DFT results

| Compound | Space group | System | Functional | Remark | Result |
|---|---|---|---|---|---|
| NbVO5 | Cc | +3% [010] uniaxial strain | PET-OMAD-S (machine-learned potential) | - | strain-induced change in total energy 4.290 meV per atom; uniaxial stress (+ tensile, − compressive) 4.074 GPa |
| La2AsN | P4/mmm | +2.4% uniaxial deformation along [110], cell otherwise fixed | PBEsol+D3 | - | strain-induced change in total energy 7.241 meV per atom; uniaxial stress (+ tensile, − compressive) 4.070 GPa |
| ordered Si0.5Ge0.25Sn0.25 | P2/m | biaxial ε_∥ = +0.5%, (010) plane | PET-OMat-S (machine-learned potential) | - | strain-induced change in total energy 0.525 meV per atom; average in-plane stress (tensile positive) 0.652 GPa |
| ordered In0.75Ga0.25Se0.75S0.25 | Cm | +2% (100) biaxial strain, out-of-plane dimension fixed | MACE-MPA-0+D3(BJ) (machine-learned potential) | - | strain-induced change in total energy 6.784 meV per atom; average in-plane stress (tensile positive) 1.833 GPa |
| 3R-LaCuO2 | - | +1.6% (10-10) biaxial strain, out-of-plane dimension fixed | PET-OMat-S (machine-learned potential) | - | strain-induced change in total energy 6.859 meV per atom; average in-plane stress (tensile positive) 3.621 GPa |
| ordered Cd0.2Zn0.8O | Immm | +4.5% uniaxial deformation along [010], cell otherwise fixed | GGA-PBEsol | - | strain-induced change in total energy 12.43 meV per atom; uniaxial stress (+ tensile, − compressive) 8.044 GPa |
| Mn3CoNi4 | P4/mmm | biaxial ε_∥ = -3%, (001) plane | GGA-PBEsol | doubtful | strain-induced change in total energy 17.54 meV per atom |
| Ni2Ge | P63/mmc | +1.6% uniaxial strain along [11-20] | PET-OMAD-S (machine-learned potential) | - | strain-induced change in total energy 1.235 meV per atom; uniaxial stress (+ tensile, − compressive) 2.207 GPa |
| BaYAgSe3 | Cmcm | +2% (001) biaxial strain, out-of-plane dimension fixed | r²SCAN | - | strain-induced change in total energy 7.282 meV per atom; average in-plane stress (tensile positive) 2.117 GPa |
| TiNiZn5 | P4/mmm | biaxial ε_∥ = +1.6%, (001) plane | r²SCAN | doubtful | strain-induced change in total energy 1.358 meV per atom |
| ordered TiSi0.75Ge0.25 | P2/m | +4.5% [100] uniaxial strain | GGA-PBEsol | doubtful | strain-induced change in total energy 10.00 meV per atom |
| FeGa4Al | I4/mcm | +3% [110] uniaxial strain | MACE-MPA-0 (machine-learned potential) | - | strain-induced change in total energy 4.627 meV per atom; uniaxial stress (+ tensile, − compressive) 3.144 GPa |
| TiAu4 | I4/m | -3% [110] uniaxial strain | r²SCAN | - | strain-induced change in total energy 5.198 meV per atom; uniaxial stress (+ tensile, − compressive) -3.099 GPa |
| SrSnO3 | Imma | +2% biaxial strain in the (100) plane | HSE | doubtful: two programs disagree under PBEsol | strain-induced change in total energy 10.29 meV per atom |
| bismuth oxysulphide | Pnnm | biaxial ε_∥ = +0.5%, (100) plane | GGA-PBEsol | - | strain-induced change in total energy 0.325 meV per atom; average in-plane stress (tensile positive) 0.783 GPa |
| PtIn2GeO6 | R3 | +3.6% [0001] uniaxial strain | DFT-LDA | - | strain-induced change in total energy 4.948 meV per atom; uniaxial stress (+ tensile, − compressive) 3.910 GPa |